Computed values

crystal; space group; system; functional; result
Al₈Mo₁₁ReN₂₄; Amm2; -; DFT-PBEsol; mean atomic volume 9.6 Å³/atom
CuZnGa₂Si₃BN₈; Pc; -; DD-RSH-CAM with spin-orbit coupling; computed DD-RSH-CAM Eg(min. direct) − Eg(fundamental) 0.05 eV
Nb₅WOs₂(101); P4̄m2; -; DFT-r2SCAN; surface energy per unit area 3.14 J m-2
Ti₂BN; P3̄m1; -; DFT-r2SCAN; mean atomic volume 10.3 Å³/atom
ZnIn₂Te₄; I4̄; -; r²SCAN+rVV10; "average surface energy of the equilibrium crystal shape 0.50 J m-2; proportion of the equilibrium particle surface occupied by the dominant facet type 45 %; degree of flatness of the equilibrium particle shape 1; Wulff shape elongation 1.07; ECS sphericity 0.95; energy of formation for a particle 5 nanometres in size -0.340 eV per atom"
ScHfAsS₂; R3̄m; -; r²SCAN+D4; "elastic shear modulus 25 GPa; tensile modulus 61 GPa"
CsCuZrS3; Cmcm; (011) surface; DFT-r2SCAN; surface energy per unit area 0.44 J m-2
Co₅Pt₂; C2/m; -; DFT-r2SCAN; "maximum magnetic moment on an individual atom 2.07 Bohr magnetons; volume magnetization μ0M 1.40 T; unsigned degree of spin polarisation at EF 66 %; ferromagnetic stabilization energy relative to the lowest competing magnetic order 88 meV per magnetic atom"
TlTaF₈; P1̄; -; r²SCAN+rVV10; enthalpy of formation -2.88 eV per atom
Ba7Hf4Nb2O19; I4/mmm; (001) surface; DFT-r2SCAN; surface energy per unit area 0.56 J m-2
Rb7Ce3EuGdS12; P2; -; r²SCAN+rVV10; mean atomic volume 29.2 Å³/atom
CaVO₂(101̄4); R3̄m; -; DFT-r2SCAN; r2SCAN molecular adsorption energy of H₂ -0.25 eV
CuBe₂GaTe₄; I4̄; H interstitial defect; r²SCAN, against HSE06's band edges; "donor energy level below the bottom of the conduction band 0.88 eV; acceptor ionisation energy (EA − EV) 0.74 eV; ionization energy of the deepest defect level, measured from the nearer band edge 0.74 eV; formation energy of H_i⁺ at the VBM 1.41 eV"
NaSr₆O₆F; P1; -; DFT-PBEsol; enthalpy of formation -2.75 eV per atom
ordered TaGa₂.₅Al₀.₅; I4̄m2; -; r²SCAN+rVV10; "elastic shear modulus 67 GPa; tensile modulus 174 GPa"
Hf₇AsO₁₆; P1; -; DFT-r2SCAN; computed electronic band gap 2.23 eV
Ta₂Co₅Ni; Amm2; -; DFT-r2SCAN; "crystallographic density Dx 12.54 g/cm3; cohesion energy 5.66 eV per atom; DOS at EF 0.342 per eV per atom"
SnGe8; P-3; -; DFT-HSE06; computed electronic band gap 0.43 eV
K6Li4Ba5Mg5H30; R-3m; -; a fit to the RPA's screening (on r²SCAN's bands); range-separation parameter 1.19 Å⁻¹
RbCrO₂; P6₃/mmc; -; DFT-r2SCAN; "crystallographic density Dx 5.43 g/cm3; cohesion energy 4.50 eV per atom"
W3SeF16; P-1; -; DFT-r2SCAN; r2SCAN-calculated ε_inf 2.54
NaInGeO₄; Pnma; -; DFT-r2SCAN; "elastic shear modulus 55 GPa; tensile modulus 141 GPa"
CrTi23O48; P1; -; DFT-r2SCAN; enthalpy of formation -3.27 eV per atom
NbTeSeI₂; P1; -; r²SCAN+D4; enthalpy of formation -0.58 eV per atom